| Crystal | Symmetry | System | Functional | Remark | Result |
|---|---|---|---|---|---|
| amorphous mixed oxide of indium, gallium and zinc in the atomic proportions 1:1:2 | - | In atom (with a share of the trapped electrons; neighbours O at 2.20, 2.24, 2.27 and 2.33 Å; nearest metal Zn at 2.77 Å; 1.72 Å from the defect) at an O vacancy (charge 0; the missing O was bonded to 2 In and 2 Zn; nearest metals Zn at 1.7 Å, In at 1.7 Å, In at 2.3 Å, Zn at 3.0 Å and Ga at 3.5 Å) | LAK ΔSCF on r2SCAN geometries | not checked against measurements; a learned potential made the glass; the structure isn't a minimum in HSE06 | In 3d core-level shift (CLS) from the mean In binding energy in the pristine film -0.12 eV |
| wurtzite aluminum nitride | P6_3mc | Cl_N defect, charge -1, spin 1/2, about Cs symmetry, nucleus: Al with 4 N at 1.83 to 1.90 Å, 5.22 Å from the atom with the most spin, mean of 4 alike | DD-PBE0 on HSE06 geometries | the isotropic part lacks core polarization | ²⁷Al isotropic hyperfine coupling constant 18.5 MHz; ²⁷Al anisotropic hyperfine constant b (A∥ = a + 2b) 0.92 MHz |